Co-Ag compound Co₆Ag (No. 12); MACE-MPA-0 (machine-learned potential); formation energy: 0.20 eV/atom
Zr₂SnSSe₅ (No. 8); BEEF-vdW; formation energy: -0.99 eV/atom